DFT results

With DD-RSH-CAM, we obtain for Re on Ga's site in CuAu-ordered GaAlAs2 [P-4m2] (an ordered alloy) a d_min(Re–As), q = -1 of 2.39 Å and a Re displacement from the ideal lattice site, charge state -1 of 0.03 Å.